Computed values

formula; symmetry; system; theory; remark; result
GaAs; F-43m; substitutional C on the As site at the Ga core of the Lomer edge dislocation, Burgers vector 1/2⟨110⟩, line along ⟨110⟩, glide plane (001), core structure: 5/7 ring, one defect per 16.0 Å of line; r2SCAN meta-GGA; "not checked against measurements; includes the potential of a charged line, which depends on the cell; the crystal between the cell's cores is strongly sheared"; ε(+1/-1) − E_VBM,bulk at the core 0.31 eV
Co; P63/mmc; randomly placed P atoms on Co sites, 12.0 per 100 lattice sites, begun with parallel moments; DFT (PBEsol); -; "typical P–P nearest-neighbor distance 2.90 angstrom; typical separation of P from its nearest Co neighbour 2.23 angstrom; typical Co–Co nearest-neighbor distance 2.39 angstrom"
polar o-phase of Hf0.5Zr0.5O2 (Pca2₁); -; on a (111) polar-phase template at +3% epitaxial strain, in its own energetically favored orientation, one Hf16Zr16O64 quasirandom configuration; DFT-LDA; not checked against measurements; relative energy (polar Pca2_1 film = 0) 0.0 meV per formula unit
hydroxylated monoclinic ZrO2(-111), with 4.5 bridging OH per nm²; -; "H2 adsorbed on a full inhibitor layer of (dimethylamino)trimethylsilane (bound by SiMe3(NMe2) + H* → SiC3H9* + C2H7N; 3.0 per nm²), 1.33 nm² cell"; transition-state theory on r2SCAN+rVV10; this method missed its lab check on layers' densities and losses; "log10 of the pre-exponential factor for molecular desorption in s⁻¹ at 250 °C 10.9; log10 k_des (k_des in s⁻¹) for desorption of the intact molecule at 150 °C 11.6; log10 k_des (k_des in s⁻¹) for desorption of the intact molecule at 250 °C 11.5; log10 k_des (k_des in s⁻¹) for desorption of the intact molecule at 350 °C 11.3; log10 k_des (k_des in s⁻¹) for desorption of the intact molecule at 450 °C 11.3"
a-InGaZnO4 obtained at a quenching rate of 270 K ps⁻¹; -; Zn atom (bonded to 4 O at 1.89 to 2.14 Å), defect-free, melt-quenched sample 2; r2SCAN with semicore states; "such values missed their lab check; a learned potential made the glass"; ⁶⁷Zn quadrupole coupling C_Q (eQV_zz/h) 26.1 MHz
NH2 adsorbed on Ru(0001); -; -; RPBE//rev-vdW-DF2; the same calculation in rev-vdW-DF2 missed its lab check; formation energy (reference species: NH3(g), H2(g)) -0.18 eV
bare Cu(111); -; "HfCl4 adsorbed on a full inhibitor layer of benzotriazole (bound by benzotriazole → C6H4N3* + ½ H2; 4.7 per nm²), less one molecule per cell,, 1.48 nm² cell, gas at 10 Pa"; transition-state theory on rev-vdW-DF2//r2SCAN+rVV10; "not checked against measurements; the inhibitors move aside, over an unknown barrier; with estimated vibrations"; lg θeq for molecular adsorption at 250 °C, with no reactions considered -3.0
cubic ZnSe; -; Li at an interstitial site, dopant-favourable growth limit, μ_Li − μ_Li(elemental) = -1.29 eV; r2SCAN with HSE06 band edges + a hydrogenic model with r2SCAN's band mass; "a lower state may be missing; not checked against measurements"; formation energy in the 0 charge state with the Fermi level at the valence band maximum 1.52 eV
an O vacancy in a stack of amorphous SiO2 between Ru(0001) electrodes with 1.1 more O per nm²; -; 6.4 Å from the electrode's outer plane at interface 2, in the amorphous SiO2, at a site bonded to 2 Si, 10.5×10¹³ per cm²; HSE06 hybrid DFT; "one site in one model; run without spin"; "charge state at the electrode Fermi level 0.00 e; electrons donated by the defect to the electrode (Bader) 0.00; shortest Si-Si distance across the vacancy 2.35 angstrom"
the gas-phase dissociation IrOBr4⁻ → IrOBr3⁻ + Br; -; -; ωB97M-V//ωB97X-D3(BJ); not checked against measurements; dissociation energy at 0 K 1.67 eV
an O vacancy near the interface of amorphous SiO2 on amorphous InGaZnO4 (model 2); -; 2.3 Å into the amorphous InGaZnO4 from interface 1, total charge +1, reaction: H in the O vacancy → the vacancy + H on a nearby anion; r2SCAN + transition-state theory with a kT/h prefactor; "one path at one site in one model; may include a change elsewhere in the stack; not checked against measurements"; "log10 of the zero-point-energy-corrected forward reaction frequency in Hz (s⁻¹) at 125 °C -3.8; log10 of the zero-point-energy-corrected forward reaction frequency in Hz (s⁻¹) at 400 °C 3.2"
neutral Al atom interacting with a neutral In atom in vacuum; -; head-on impact, CM-frame energies, lowest electronic state obtained; scalar-relativistic CCSD(T); not checked against measurements; "turning-point distance for a collision energy of 1000 eV 0.532 angstrom; turning-point distance for a collision energy of 3000 eV 0.3601 angstrom"